Simulation summary

| compound | symmetry | method | result |
|---|---|---|---|
| Cu3HfTa3O12 | R-3 | r2SCAN | volume 12 Å³/atom |
| Ge16IrO48SbSn6 | P1 | r2SCANh | calculated band gap 1.8 eV |